Ba3Fe2O6 in #139; r2SCAN+U; root-mean-square displacement of Ba along one axis at 298 K: 0.078 Å; root-mean-square displacement of Fe along one axis at 298 K: 0.070 Å; root-mean-square displacement of O along one axis at 298 K: 0.089 Å
CaY2Si2S8 in #9; DFT (r2SCAN); root-mean-square displacement of Ca along one axis at 298 K: 0.138 Å; root-mean-square displacement of Y along one axis at 298 K: 0.112 Å; root-mean-square displacement of Si along one axis at 298 K: 0.107 Å; root-mean-square displacement of S along one axis at 298 K: 0.120 Å